1. Li4CaSb2 [R-3m]: DFT-r2SCAN m_e* 0.38 m_0
2. tetragonal ordered Sn0.75Si0.25O2 [P-4m2]: DFT-PBEsol m_e* 0.36 m_0
3. tetragonal hafnium orthosilicate (HfSiO4) [I41md]: DFT-r2SCAN (remark: doubtful: two programs disagree under PBEsol) m_e* 1.43 m_0
4. triclinic cadmium aluminum chloride (CdAlCl4) [P-1]: DFT (LDA) m_e* 0.72 m_0
5. rhombohedral Al2B4N5P [R3]: r²SCAN+D3(BJ) m_e* 0.78 m_0
6. orthorhombic BaAlInPo4 [I222]: DFT (LDA) (remark: doubtful: the gap is so narrow that the bands may be inverted) m_e* 0.18 m_0
7. monoclinic Ba2CP2Br2 [C2/m]: DFT-PBEsol (remark: doubtful) m_e* 3.63 m_0
8. trigonal scandium zinc oxide (Sc2Zn2O5) [P-3m1]: DFT-PBEsol m_e* 0.48 m_0
9. In8Te2Se3S3 [Cm], sheet, 1 layer: r²SCAN+D3(BJ) m_e* 0.22 m_0
10. tetragonal Cs4TeHI [I4mm]: DFT-PBEsol m_e* 0.37 m_0
11. monoclinic ZnSnSiO5 [C2/c]: DFT-PBEsol m_e* 0.33 m_0
12. hexagonal zinc tungsten nitride (ZnWN2) [P63/mmc]: mBEEF m_e* 0.45 m_0
13. monoclinic Ga6Te4SeS [Cm], 2D sheet, 2L: HSE12 m_e* 0.30 m_0
14. orthorhombic K2MgH3F [Immm]: DFT (LDA) m_e* 0.50 m_0
15. tetragonal ordered CuIn0.5Al0.5Te2 [I-42m]: r²SCAN+SOC (remark: doubtful) m_e* 0.09 m_0
16. tetragonal yttrium niobium selenide (YNbSe4) [I41/a]: DFT (LDA) (remark: doubtful: the gap is so narrow that the bands may be inverted) m_e* 1.07 m_0